DFT results

PET-OMat-S (machine-learned potential) gives tetragonal AsGaLaZn2 in P4/nmm a shear modulus (Hill average) of 22.05 GPa, a Young's modulus (Hill average) of 59.63 GPa, an elastic constant C11 of 98.31 GPa, an elastic constant C12 of 50.15 GPa, an elastic constant C13 of 50.87 GPa and an elastic constant C33 of 105.0 GPa.
PET-OMAD-S (machine-learned potential) gives hexagonal NbP in P-6m2 (-1.5% (10-10) biaxial strain) an energy relative to the unstrained cell of 7.184 meV/atom and a mean in-plane stress, positive in tension of -4.809 GPa.
WC predicts that hexagonal GeNi4Si in P-6m2 has a computed band gap of 0.0 eV.
PBE gives tetragonal AgAl2Cl8Cu in P-4 a volume of 29 Å³ per atom.
PBEsol predicts that trigonal COPbV in P3m1 has a volume of 16 Å³ per atom.
PBE gives orthorhombic Ba2CrCuF8 in Fmmm (under biaxial strain of +1.5% in the (100) plane, other dimensions fixed) a magnetic moment of 0.4 μB per atom.
rigid-ion Morse (force field) predicts that cubic BaO6SrTiZr in F-43m (-2.4% (001) biaxial strain) has an energy relative to the unstrained cell of 15.56 meV/atom and a mean in-plane stress, positive in tension of -8.130 GPa.
r2SCAN predicts that cubic perovskite MoO3Pb (in the unit cell of BaMoO3) has a density of states within about 0.2 eV of the Fermi level of 0.425 states/eV per atom, a shear modulus (Hill average) of 47.50 GPa, a Young's modulus (Hill average) of 130.5 GPa, an elastic constant C11 of 268.3 GPa, an elastic constant C12 of 124.2 GPa and an elastic constant C44 of 35.73 GPa.
PBE predicts that monoclinic C3Hf2Nb4 in C2/m has a volume of 15 Å³ per atom.
PBE+U gives TaNb2VO10 in Pm (at 4.5 GPa) a hole mass (harmonic mean over directions) of 2.182 m_e.
PBE gives monoclinic Fe2MnPd3 in P2/m a volume of 14 Å³ per atom.
vdW-DF-cx gives LiAg2 in Fd-3m a density of states within about 0.2 eV of the Fermi level of 0.315 states/eV per atom.
PBE predicts that hexagonal Cl3Hf2P3Pb2 in P-6m2 has a formation energy of -0.6 eV per atom.
PBEsol gives trigonal HfN2W in P-3m1 (under biaxial strain of +1% in the (10-10) plane, other dimensions fixed) a density of states within about 0.2 eV of the Fermi level of 0.215 states/eV per atom, a mean Fermi velocity of 4.229 10⁵ m/s, an energy relative to the unstrained cell of 5.221 meV/atom and a mean in-plane stress, positive in tension of 7.921 GPa.
CHGNet 0.3.0 (machine-learned potential) gives tetragonal CdS2SeZn2 in I-4m2 (uniaxially strained by -1% along [100]) a volume of 23 Å³ per atom.
PBEsol gives cubic SrFeO3 in Pm-3m (on the lattice of BaFeO3) a mean distance to the nearest neighbour of 2.114 Å and a mean distance from the Sr site to its 12 nearest neighbours of 2.761 Å.